Calculated properties

oxygen vacancy, low-density amorphous InGaZnO4, 4.75 g/cc
functional: HSE06 (relaxed in HSE06) + transition-state theory with r2SCAN prefactors
remark: a learned potential made the glass; not checked against measurements
std. dev. over samples of the defect's diffusion activation energy, q = +2, 100–400 °C: 0.13 eV